Calculations on Ca$_{3}$Ni$_{6}$PtC$_{2}$ (R$\bar{3}$m) with r2SCAN meta-GGA (remark: metallic, and in good metals electrons carry most of the heat) yield a bulk-to-shear modulus ratio of 2.27, a longitudinal elastic wave velocity (v$_{l}$) of 5.32 km/s, a transverse elastic wave velocity v$_{t}$ of 2.80 km/s, an average speed of sound of 3.14 km/s, a characteristic Debye temperature Θ of 393 K and a minimum lattice contribution to the thermal conductivity of 1.1 W/mK.
With r2SCAN meta-GGA, we obtain for Lu$_{7}$YO$_{12}$ (I2$_{1}$2$_{1}$2$_{1}$) a bulk-to-shear modulus ratio of 2.19, a longitudinal elastic wave velocity (v$_{l}$) of 5.39 km/s, a transverse elastic wave velocity v$_{t}$ of 2.87 km/s, an average speed of sound of 3.21 km/s, a characteristic Debye temperature Θ of 396 K and a minimum lattice contribution to the thermal conductivity of 1.1 W/mK.
Calculations on Mg$_{3}$SeS$_{2}$ (Cc) with r2SCAN meta-GGA yield a bulk-to-shear modulus ratio of 2.82, a longitudinal elastic wave velocity (v$_{l}$) of 5.75 km/s, a transverse elastic wave velocity v$_{t}$ of 2.82 km/s, an average speed of sound of 3.17 km/s, a characteristic Debye temperature Θ of 328 K and a minimum lattice contribution to the thermal conductivity of 0.77 W/mK.
With r2SCAN meta-GGA, we obtain for AlOF (Pnma) a bulk-to-shear modulus ratio of 1.61, a longitudinal elastic wave velocity (v$_{l}$) of 7.55 km/s, a transverse elastic wave velocity v$_{t}$ of 4.40 km/s, an average speed of sound of 4.88 km/s, a characteristic Debye temperature Θ of 668 K and a minimum lattice contribution to the thermal conductivity of 1.9 W/mK.
With r2SCAN meta-GGA, we obtain for Y$_{3}$Pd$_{3}$Zn$_{8}$ (Immm) (remark: metallic, and in good metals electrons carry most of the heat) a bulk-to-shear modulus ratio of 2.66, a longitudinal elastic wave velocity (v$_{l}$) of 4.36 km/s, a transverse elastic wave velocity v$_{t}$ of 2.18 km/s, an average speed of sound of 2.45 km/s, a characteristic Debye temperature Θ of 281 K and a minimum lattice contribution to the thermal conductivity of 0.72 W/mK.
Calculations on La$_{2}$MnNi$_{3}$Ge$_{4}$ (P$\bar{4}$m2) with r2SCAN meta-GGA (remark: metallic, and in good metals electrons carry most of the heat) yield a bulk-to-shear modulus ratio of 1.94, a longitudinal elastic wave velocity (v$_{l}$) of 4.93 km/s, a transverse elastic wave velocity v$_{t}$ of 2.72 km/s, an average speed of sound of 3.03 km/s, a characteristic Debye temperature Θ of 347 K and a minimum lattice contribution to the thermal conductivity of 0.85 W/mK.
With r2SCAN meta-GGA, we obtain for RbB$_{3}$N$_{2}$H$_{12}$ (P2$_{1}$/c) a bulk-to-shear modulus ratio of 2.09, a longitudinal elastic wave velocity (v$_{l}$) of 3.74 km/s, a transverse elastic wave velocity v$_{t}$ of 2.02 km/s, an average speed of sound of 2.26 km/s, a characteristic Debye temperature Θ of 318 K and a minimum lattice contribution to the thermal conductivity of 0.97 W/mK.
Calculations on Y2Sc3Se6 (C2/m) with r2SCAN meta-GGA (remark: metallic, and in good metals electrons carry most of the heat) yield a bulk-to-shear modulus ratio of 1.55, a longitudinal elastic wave velocity (v$_{l}$) of 5.04 km/s, a transverse elastic wave velocity v$_{t}$ of 2.96 km/s, an average speed of sound of 3.28 km/s, a characteristic Debye temperature Θ of 341 K and a minimum lattice contribution to the thermal conductivity of 0.74 W/mK.
With r2SCAN meta-GGA, we obtain for KC3O5N4H (P-1) a bulk-to-shear modulus ratio of 2.09, a longitudinal elastic wave velocity (v$_{l}$) of 3.76 km/s, a transverse elastic wave velocity v$_{t}$ of 2.03 km/s, an average speed of sound of 2.27 km/s, a characteristic Debye temperature Θ of 292 K and a minimum lattice contribution to the thermal conductivity of 0.81 W/mK.
With r2SCAN meta-GGA, we obtain for Ru$_{2}$Al$_{9}$ (P2$_{1}$/c) (remark: metallic, and in good metals electrons carry most of the heat) a bulk-to-shear modulus ratio of 2.08, a longitudinal elastic wave velocity (v$_{l}$) of 6.34 km/s, a transverse elastic wave velocity v$_{t}$ of 3.44 km/s, an average speed of sound of 3.83 km/s, a characteristic Debye temperature Θ of 451 K and a minimum lattice contribution to the thermal conductivity of 1.1 W/mK.
Calculations on SrBi(BF$_{4}$)F$_{6}$ (P2$_{1}$/c) with r2SCAN meta-GGA yield a bulk-to-shear modulus ratio of 1.89, a longitudinal elastic wave velocity (v$_{l}$) of 3.26 km/s, a transverse elastic wave velocity v$_{t}$ of 1.82 km/s, an average speed of sound of 2.02 km/s, a characteristic Debye temperature Θ of 244 K and a minimum lattice contribution to the thermal conductivity of 0.63 W/mK.
Calculations on BaAg4In6 (P-6m2) with r2SCAN meta-GGA (remark: metallic, and in good metals electrons carry most of the heat) yield a bulk-to-shear modulus ratio of 2.88, a longitudinal elastic wave velocity (v$_{l}$) of 3.24 km/s, a transverse elastic wave velocity v$_{t}$ of 1.58 km/s, an average speed of sound of 1.77 km/s, a characteristic Debye temperature Θ of 183 K and a minimum lattice contribution to the thermal conductivity of 0.43 W/mK.
Calculations on La$_{4}$AsP$_{2}$Te (P2/m) with r²SCAN+rVV10 (remark: metallic, and in good metals electrons carry most of the heat) yield a bulk-to-shear modulus ratio of 1.71, a longitudinal elastic wave velocity (v$_{l}$) of 4.74 km/s, a transverse elastic wave velocity v$_{t}$ of 2.72 km/s, an average speed of sound of 3.02 km/s, a characteristic Debye temperature Θ of 291 K and a minimum lattice contribution to the thermal conductivity of 0.59 W/mK.
Calculations on Al$_{2}$SbSe$_{4}$ (P4/nnc) with r²SCAN+rVV10 yield a bulk-to-shear modulus ratio of 1.20, a longitudinal elastic wave velocity (v$_{l}$) of 3.59 km/s, a transverse elastic wave velocity v$_{t}$ of 2.25 km/s, an average speed of sound of 2.48 km/s, a characteristic Debye temperature Θ of 248 K and a minimum lattice contribution to the thermal conductivity of 0.51 W/mK.
Calculations on V$_{6}$FeRh (Cmmm) with r2SCAN meta-GGA (remark: metallic, and in good metals electrons carry most of the heat) yield a bulk-to-shear modulus ratio of 2.30, a longitudinal elastic wave velocity (v$_{l}$) of 6.08 km/s, a transverse elastic wave velocity v$_{t}$ of 3.19 km/s, an average speed of sound of 3.57 km/s, a characteristic Debye temperature Θ of 452 K and a minimum lattice contribution to the thermal conductivity of 1.3 W/mK.
With r²SCAN+rVV10, we obtain for La$_{6}$AsP$_{2}$Se$_{3}$ (C2/m) (remark: metallic, and in good metals electrons carry most of the heat) a bulk-to-shear modulus ratio of 1.76, a longitudinal elastic wave velocity (v$_{l}$) of 4.73 km/s, a transverse elastic wave velocity v$_{t}$ of 2.69 km/s, an average speed of sound of 2.99 km/s, a characteristic Debye temperature Θ of 292 K and a minimum lattice contribution to the thermal conductivity of 0.61 W/mK.
Calculations on Cs$_{6}$U$_{5}$O$_{12}$(AsO$_{4}$)$_{4}$ (P$\bar{1}$) with r2SCAN meta-GGA yield a bulk-to-shear modulus ratio of 2.12, a longitudinal elastic wave velocity (v$_{l}$) of 3.23 km/s, a transverse elastic wave velocity v$_{t}$ of 1.74 km/s, an average speed of sound of 1.94 km/s, a characteristic Debye temperature Θ of 217 K and a minimum lattice contribution to the thermal conductivity of 0.52 W/mK.
With r2SCAN meta-GGA, we obtain for Ca$_{3}$Ir$_{4}$Sn$_{4}$ (I$\bar{4}$3m) (remark: metallic, and in good metals electrons carry most of the heat) a bulk-to-shear modulus ratio of 3.90, a longitudinal elastic wave velocity (v$_{l}$) of 4.11 km/s, a transverse elastic wave velocity v$_{t}$ of 1.80 km/s, an average speed of sound of 2.03 km/s, a characteristic Debye temperature Θ of 211 K and a minimum lattice contribution to the thermal conductivity of 0.53 W/mK.
With r2SCAN meta-GGA, we obtain for MoNiAs$_{2}$ (P6$_{3}$/mmc) (remark: metallic, and in good metals electrons carry most of the heat) a bulk-to-shear modulus ratio of 1.85, a longitudinal elastic wave velocity (v$_{l}$) of 5.90 km/s, a transverse elastic wave velocity v$_{t}$ of 3.31 km/s, an average speed of sound of 3.68 km/s, a characteristic Debye temperature Θ of 443 K and a minimum lattice contribution to the thermal conductivity of 1.1 W/mK.
With r2SCAN meta-GGA, we obtain for TlH$_{3}$As$_{4}$O$_{12}$ (P1) a bulk-to-shear modulus ratio of 1.83, a longitudinal elastic wave velocity (v$_{l}$) of 3.40 km/s, a transverse elastic wave velocity v$_{t}$ of 1.91 km/s, an average speed of sound of 2.13 km/s, a characteristic Debye temperature Θ of 272 K and a minimum lattice contribution to the thermal conductivity of 0.74 W/mK.
With r2SCAN meta-GGA, we obtain for Pd$_{2}$PtAgAu$_{4}$ (P4/mmm) (remark: metallic, and in good metals electrons carry most of the heat) a bulk-to-shear modulus ratio of 4.68, a longitudinal elastic wave velocity (v$_{l}$) of 3.61 km/s, a transverse elastic wave velocity v$_{t}$ of 1.47 km/s, an average speed of sound of 1.66 km/s, a characteristic Debye temperature Θ of 195 K and a minimum lattice contribution to the thermal conductivity of 0.56 W/mK.
Calculations on InSiTe3 (P-31m) with r²SCAN+rVV10 yield a bulk-to-shear modulus ratio of 1.72, a longitudinal elastic wave velocity (v$_{l}$) of 2.95 km/s, a transverse elastic wave velocity v$_{t}$ of 1.69 km/s, an average speed of sound of 1.88 km/s, a characteristic Debye temperature Θ of 177 K and a minimum lattice contribution to the thermal conductivity of 0.35 W/mK.
With r2SCAN meta-GGA, we obtain for V$_{6}$Cr$_{5}$Al (Immm) (remark: metallic, and in good metals electrons carry most of the heat) a bulk-to-shear modulus ratio of 2.13, a longitudinal elastic wave velocity (v$_{l}$) of 5.69 km/s, a transverse elastic wave velocity v$_{t}$ of 3.06 km/s, an average speed of sound of 3.41 km/s, a characteristic Debye temperature Θ of 433 K and a minimum lattice contribution to the thermal conductivity of 1.2 W/mK.
With r2SCAN meta-GGA, we obtain for ScNbB$_{3}$ (Cmcm) (remark: metallic, and in good metals electrons carry most of the heat) a bulk-to-shear modulus ratio of 1.09, a longitudinal elastic wave velocity (v$_{l}$) of 9.76 km/s, a transverse elastic wave velocity v$_{t}$ of 6.27 km/s, an average speed of sound of 6.88 km/s, a characteristic Debye temperature Θ of 935 K and a minimum lattice contribution to the thermal conductivity of 2.6 W/mK.